Computed values

formula; system; theory; remark; Bader charge of the reacting Ti atom at the transition state [e]; Bader charge of the reacting C atom at the transition state [e]; Bader charge of the reacting P atom at the transition state [e]
clean TiN(100); "reaction PC4H10O3* → C4H8 + PH2O3* at a full inhibitor layer of butylphosphonic acid (bound by BuPO3H2 → PC4H10O3* + ½ H2; 5.6 per nm²), 1.78 nm² periodic slab model"; r2SCAN+rVV10; "other bonds change too; the saddle may be that of another motion"; 2.03; -0.05; 2.66